Computed values

Formula  System  Method  Remark  Orders of magnitude by which uptake on Cu(111) is faster than on AlN at 150 °C  Orders of magnitude by which uptake on Cu(111) is faster than on AlN at 250 °C  Orders of magnitude by which uptake on Cu(111) is faster than on AlN at 350 °C
bare Cu(111) vs. AlN(0001) with θ(NH₂) = 0.75 and θ(NH₃) = 0.25 per top Al atom  initial uptake of Hf(NO3)4 with no inhibitor, precursor partial pressure 10 Pa  transition-state theory on optB88-vdW//r2SCAN+rVV10 (no better than guessing on published processes)  r2SCAN+rVV10 missed its lab check on sticking probabilities; first steps on ideal surfaces, not a film's selectivity; this approach missed its lab check on selectivity; uptake on AlN may be too high; uptake on Cu(111) may be too high  17.3  15.2  13.8